GGA-PBEsol gives TiSiO4 (space group Cmmm) (under biaxial strain of -2.25% in the (010) plane, other dimensions fixed) a computed bandgap energy of 1.04 eV.
PBE+D3 gives MgZnSi2N4 (space group P21) (+0.8% uniaxial strain along [100]) an average electron effective mass of 0.35 mₑ.